TiWO5 in I4mm; GGA-PBE; calculated E_gap 0.75 eV